DFT results

monoclinic Ti2NbSiGe5 (C2, no. 5); DFT-r2SCAN; Nb-site bond length averaged over the 10 nearest neighbours: 2.770 Å
NbMo2Te6 (C2/m); r²SCAN+rVV10; Nb-site bond length averaged over the 10 nearest neighbours: 2.968 Å